Ba2ZrTaO6 (Fm-3m) by DFT (PBE) => electronic density of states near the Fermi level (within about 0.4 eV) 0.203 states/eV per atom, mixing energy relative to BaZrO3 and BaTaO3 in the Pm-3m structure -5.530 meV atom⁻¹
AlLiSi2Y (Imm2, no. 44), neutral V_Al defect, 35-site supercell by DFT (PBE) => electronic density of states near the Fermi level (within about 0.4 eV) 0.439 states/eV per atom